{"formula": "FeSi-type RuSi", "sg": "P213", "xc": "DFT (r2SCAN)", "average total dielectric constant (electronic + ionic)": 49.6, "mean energy ⟨ħω⟩ of the polar phonon modes [meV]": 47, "average phonon energy [meV]": 34}
{"formula": "CdZn3Te4", "sg": "P-43m", "xc": "DFT (r2SCAN)", "average total dielectric constant (electronic + ionic)": 10.4, "mean energy ⟨ħω⟩ of the polar phonon modes [meV]": 24, "average phonon energy [meV]": 15}
{"formula": "Mg2GeO4", "sg": "Fd-3m", "xc": "DFT (r2SCAN)", "average total dielectric constant (electronic + ionic)": 8.0, "mean energy ⟨ħω⟩ of the polar phonon modes [meV]": 87, "average phonon energy [meV]": 53}
{"formula": "CdAlAsSe", "sg": "R3m", "xc": "DFT (r2SCAN)", "average total dielectric constant (electronic + ionic)": 10.2, "mean energy ⟨ħω⟩ of the polar phonon modes [meV]": 31, "average phonon energy [meV]": 22}